At the r²SCAN level, a pair made of a B atom occupying a Ga lattice site and a Sn atom occupying a Ga lattice site in cubic gallium arsenide (charge +1, atom: B with 4 As at 2.16 to 2.17 Å, part of the defect) shows a ground-state Bader charge of B of 0.24 e. At the r²SCAN level, B on N's site next to a vacancy of N in h-BN in P63/mmc (at the measured lattice, charge +1) (remark: leaves out electrons in basins with no nucleus) shows a q_Bader(B) for one atom 0.8 Å from the defect center of 0.52 e, a q_Bader(B) for one atom 1.2 Å from the defect center of 0.49 e, a q_Bader(B) for one atom 2.0 Å from the defect center of 2.01 e, a q_Bader(B) for one atom 2.1 Å from the defect center of 1.43 e, a q_Bader(N) for one atom 2.2 Å from the defect center of -2.16 e and a q_Bader(N) for one atom 2.3 Å from the defect center of -2.20 e.